Calculated properties

Calculations on zinc-blende CdS (F-43m) (+1% uniaxial strain along [001]) with rVV10 yield a calculated band gap of 0.8 eV. Measurements on unstrained CdS (zincblende, F-43m) find a band gap of 2.4 eV (300 K, direct).